Simulation summary

compound & case & functional & remark & ¹⁷O C_Q [MHz] \\
\hline
a-InGaZnO4 model prepared by cooling at 270 K/ps & O atom (bonded to 1 Ga and 3 Zn at 1.87 to 2.12 Å), pristine, quenched model 3 & LAK on r2SCAN geometries & such values missed their lab check; a learned potential made the glass & 1.94 \\